Simulation summary

Compound & Space group & System & Method & Remark & Result \\
\hline
Ga2 Mn2 Sn1 & #164 & - & DFT-PBEsol & - & density of states within about 0.2 eV of the Fermi energy 0.547 states/eV per atom; near-E_F spin polarization 2.88 %; maximum site-projected spin moment 2.196 Bohr magnetons \\
La2PtPd2 & Immm & (001) surface, 4.0 Å film & r2SCAN+rVV10 & - & density of states within about 0.2 eV of the Fermi energy 0.992 states/eV per atom \\
In2 S1 Se1 Te1 & #8 & isolated sheet, 2-layer & rVV10 & - & density of states within about 0.2 eV of the Fermi energy 0.164 states/eV per atom \\
Co1 Ni3 & #166 & (101̄0) surface, 4.9 Å slab & DFT-HSE06 & doubtful: the cells may be in different spin or electronic states, so their differences needn't come from the stated change & density of states within about 0.2 eV of the Fermi energy 0.278 states/eV per atom; near-E_F spin polarization -7.27 %; maximum site-projected spin moment 2.208 Bohr magnetons \\
O6 Re1 W1 & #38 & isolated sheet, 1 ML & rev-vdW-DF2 & - & density of states within about 0.2 eV of the Fermi energy 0.367 states/eV per atom \\
Cr1 Hf1 P1 & #189 & (101̄0) surface, 17.0 Å slab & DFT-r2SCAN & - & density of states within about 0.2 eV of the Fermi energy 0.443 states/eV per atom; near-E_F spin polarization -40.42 %; maximum site-projected spin moment 2.851 Bohr magnetons \\
Ta4WMn5 & P4/mmm & (101) surface, 11.8 Å film & DFT-HSE06 & - & density of states within about 0.2 eV of the Fermi energy 0.313 states/eV per atom \\
Ag1 Sc6 Te2 & #189 & - & rev-vdW-DF2 & - & density of states within about 0.2 eV of the Fermi energy 1.162 states/eV per atom \\
Ag1 Pt1 & #129 & (110) surface, 3.9 Å slab & DFT-HSE06 & doubtful & density of states within about 0.2 eV of the Fermi energy 0.527 states/eV per atom \\
Mn1 Ru2 Sn1 & #225 & (110) surface, 8.7 Å slab & DFT-PBEsol & not the ground state & density of states within about 0.2 eV of the Fermi energy 0.896 states/eV per atom; near-E_F spin polarization 42.67 %; maximum site-projected spin moment 3.378 Bohr magnetons \\
Ru4 V5 W1 & #123 & - & MVS & - & density of states within about 0.2 eV of the Fermi energy 1.158 states/eV per atom \\
PdWP2 & P63/mmc & (10-10) surface, 11.8 Å film & DFT-r2SCAN & - & density of states within about 0.2 eV of the Fermi energy 0.386 states/eV per atom \\
SrPtIn & P213 & (001) surface, 10.5 Å film & r2SCAN+SOC & - & density of states within about 0.2 eV of the Fermi energy 0.483 states/eV per atom \\
Fe1 Ga1 Pt3 & #15 & (100) surface, 8.7 Å slab & DFT-PBEsol & - & density of states within about 0.2 eV of the Fermi energy 0.660 states/eV per atom; near-E_F spin polarization -24.84 %; maximum site-projected spin moment 3.195 Bohr magnetons \\
Co3 Cu2 Ni1 & #187 & (112̄0) surface, 7.4 Å slab & HISS & doubtful: the cells may be in different spin or electronic states, so their differences needn't come from the stated change & density of states within about 0.2 eV of the Fermi energy 0.237 states/eV per atom; near-E_F spin polarization 20.34 % \\
HfTe2Cl2 & C2/m & (110) surface, 10.7 Å film & WC & doubtful & density of states within about 0.2 eV of the Fermi energy 0.305 states/eV per atom \\
Al2 Ga2 Mn3 & #12 & (100) surface, 4.0 Å slab & N12 & - & density of states within about 0.2 eV of the Fermi energy 0.964 states/eV per atom; near-E_F spin polarization -16.44 %; maximum site-projected spin moment 2.950 Bohr magnetons \\
Ag5 Ir1 Sc6 & #65 & (010) surface, 14.3 Å slab & DFT-r2SCAN & - & density of states within about 0.2 eV of the Fermi energy 0.768 states/eV per atom \\
Bi1 Cs2 F6 & #164 & - & DFT-HSE06 & doubtful: the average over energy may be far from the value at the Fermi level itself, and can even change the other way & density of states within about 0.2 eV of the Fermi energy 0.543 states/eV per atom \\
Al1 La3 Mg1 & - & (001) thin film, ~11 Å thick ({110} of the parent tetragonal lattice) & DFT-r2SCAN & - & density of states within about 0.2 eV of the Fermi energy 0.918 states/eV per atom \\
Ca1 Ge2 Pd4 & #136 & (001) surface, 7.7 Å slab & DFT-PBEsol & - & density of states within about 0.2 eV of the Fermi energy 0.495 states/eV per atom \\
Sr3Cu2Ge3 & Cmcm & (010) surface, 11.4 Å film & DFT-HSE06 & - & density of states within about 0.2 eV of the Fermi energy 0.580 states/eV per atom \\
Co2AlSi & P4/mmm & - & DFT-HSE06 & - & density of states within about 0.2 eV of the Fermi energy 0.221 states/eV per atom; Fermi velocity averaged over the Fermi surface 7.433 10⁵ m/s \\
Al2 Hf2 Ni3 Pd1 & #156 & - & DFT-PBEsol & - & density of states within about 0.2 eV of the Fermi energy 0.603 states/eV per atom; Hill-averaged shear modulus G_H 66.75 GPa; Hill-averaged Young's modulus 176.9 GPa; C11 263.8 GPa; C12 129.1 GPa; C13 116.1 GPa \\
Au1 Ba1 Mg2 & #63 & - & DFT-HSE06 & - & density of states within about 0.2 eV of the Fermi energy 0.475 states/eV per atom \\
C1 N3 Ti2 Zr2 & #160 & - & DFT-PBEsol & - & density of states within about 0.2 eV of the Fermi energy 0.339 states/eV per atom \\
L12 YPd3 & Pm-3m & (111) surface, 11.7 Å film & MS1 & - & density of states within about 0.2 eV of the Fermi energy 0.618 states/eV per atom \\
Ga1 Ni4 Sb1 Zr2 & #164 & (101̄0) surface, 10.7 Å slab & DFT-PBEsol & - & density of states within about 0.2 eV of the Fermi energy 0.727 states/eV per atom \\
Ru5Ir & P-62m & (10-10) surface, 8.1 Å film & DFT-r2SCAN & - & density of states within about 0.2 eV of the Fermi energy 1.389 states/eV per atom \\
Ta1 Zn4 Zr5 & #123 & - & BEEF-vdW & - & density of states within about 0.2 eV of the Fermi energy 0.732 states/eV per atom \\
Mo1 V1 & - & (001) thin film, ~12 Å slab cut parallel to {100} of the cubic parent structure, with Re occupying the outermost Mo sites & DFT (LDA) & - & density of states within about 0.2 eV of the Fermi energy 1.090 states/eV per atom \\
Co4 Fe5 Ni1 & #83 & - & DFT-HSE06 & - & density of states within about 0.2 eV of the Fermi energy 0.261 states/eV per atom; near-E_F spin polarization -11.50 %; maximum site-projected spin moment 3.432 Bohr magnetons \\